Calculated properties

PBE0-D3(BJ) run on gaseous ScEt3 finished: μ = 0.80 D, E_HOMO = -5.91 eV, calculated HOMO–LUMO gap = 5.25 eV, ZPE correction to the electronic energy = 492.4 kJ/mol, molar entropy under standard conditions of pressure, 298 K = 465 J/(mol K), harmonic frequency of the mode with the highest IR intensity = 555 cm^-1
ωB97M-V without VV10//ωB97X-D3(BJ) run on gaseous TiMe4, name: tetramethyltitanium finished: molecular dipole moment = 0.01 D
PBE0-D3(BJ) run on gaseous Rh(dmap)3, dmap: 1-dimethylamino-2-propoxo finished: μ = 6.91 D, E_HOMO = -5.04 eV, calculated HOMO–LUMO gap = 4.60 eV, ZPE correction to the electronic energy = 1372.1 kJ/mol, molar entropy under standard conditions of pressure, 298 K = 677 J/(mol K), harmonic frequency of the mode with the highest IR intensity = 3019 cm^-1
ωB97M-V without VV10//ωB97X-D3(BJ) run on gaseous CuCp(NMe3), name: (cyclopentadienyl)(trimethylamine)copper finished: molecular dipole moment = 5.93 D